DFT results

* rutile germania, lithium interstitial defect (Liᵢ): DFT (r2SCAN) Bader charge on Li for defect charge state q = +1 0.87 e
* LiF(100) surface, top Li atom (originally bonded to 5 F) carrying 1 I (the surface has 1 F fewer), surface unit cell of 1.18 nm²: r2SCAN+rVV10 Bader net atomic charge (NAC) of Li 0.91 e, outward movement of the Li atom 0.12 Å, shortest Li–surface bond length 1.86 Å, number of surface bonds retained by the Li atom 4
* B-Ta2O5 (C2/c), Li on Ta's site: DFT (r2SCAN) (remark: this charge state isn't settled) Bader charge on Li for defect charge state q = +2 0.90 e, Bader charge on Li for defect charge state q = +1 0.90 e, Bader charge on Li for defect charge state q = 0 0.90 e, Bader charge on Li for defect charge state q = -1 0.91 e, Bader charge on Li for defect charge state q = -4 0.91 e
* cubic Sc2O3 (Ia-3), interstitial Li: DFT (r2SCAN) (remark: this charge state isn't settled) Bader charge on Li for defect charge state q = -1 0.88 e, Bader charge on Li for defect charge state q = -2 0.88 e, Bader charge on Li for defect charge state q = -3 0.88 e
* wurtzite aluminum nitride (P6₃mc), substitutional lithium impurity at the aluminum site (Li(Al)): DFT (r2SCAN) (remark: this charge state isn't settled) Bader charge on Li for defect charge state q = 0 0.87 e
* wurtzite gallium(III) nitride (P6₃mc), lithium interstitial defect (Liᵢ): DFT (r2SCAN) Bader charge on Li for defect charge state q = +1 0.85 e